GAM run on Sr3CaS4 [Cmmm, No. 65] finished: K_0 = 49 GPa